Simulation summary

HSE06 (relaxed in HSE06) predicts that fluorine incorporated in place of oxygen in a low-density amorphous InGaZnO4 network (mass density 5.53 g/cm³) (at an O site originally bonded to Zn at 2.07 Å, In at 2.09 Å, In at 2.15 Å, Zn at 2.17 Å) (remark: a learned potential made the glass; not checked against measurements; one site in one model) has an energy of reaction of ½F2 with the oxygen vacancy of charge 0 to give a filled site of charge +1 (Fermi level at the bottom of the conduction band, negative if energetically favourable) of -4.06 eV and an energy of reaction of ½F2 with the oxygen vacancy of charge +2 to give a filled site of charge +1 (Fermi level at the bottom of the conduction band, negative if energetically favourable) of -4.43 eV.

HSE06 hybrid DFT predicts that F on O's site in amorphous In-Ga-Zn oxide (In:Ga:Zn = 10:1:1) (at an O site originally bonded to Zn at 1.97 Å, In at 2.13 Å, Ga at 2.15 Å, In at 2.21 Å) (remark: a learned potential made the glass; not checked against measurements; one site in one model) has an energy of reaction of ½F2 with the oxygen vacancy of charge +2 to give a filled site of charge +1 (Fermi level at the bottom of the conduction band, negative if energetically favourable) of -4.02 eV.

r2SCAN meta-GGA gives the chlorine-on-oxygen substitutional defect in amorphous indium-gallium-zinc oxide (In:Ga:Zn molar ratio of 1:1:2) (at an O site originally bonded to Ga at 1.90 Å, Zn at 2.08 Å, In at 2.09 Å, Zn at 2.25 Å) (remark: a learned potential made the glass; not checked against measurements; one site in one model) an energy of reaction of ½Cl2 with the oxygen vacancy of charge 0 to give a filled site of charge +1 (Fermi level at the bottom of the conduction band, negative if energetically favourable) of -1.96 eV and an energy of reaction of ½Cl2 with the oxygen vacancy of charge +2 to give a filled site of charge +1 (Fermi level at the bottom of the conduction band, negative if energetically favourable) of -1.73 eV.

DD-PBE0 predicts that Cl on O's site in amorphous Ga2O3 (at an O site originally bonded to Ga at 1.83 Å, Ga at 1.91 Å, Ga at 1.92 Å) (remark: a learned potential made the glass; not checked against measurements; one site in one model) has an energy of reaction of ½Cl2 with the oxygen vacancy of charge 0 to give a filled site of charge +1 (Fermi level at the bottom of the conduction band, negative if energetically favourable) of -0.50 eV and an energy of reaction of ½Cl2 with the oxygen vacancy of charge +2 to give a filled site of charge +1 (Fermi level at the bottom of the conduction band, negative if energetically favourable) of -2.96 eV.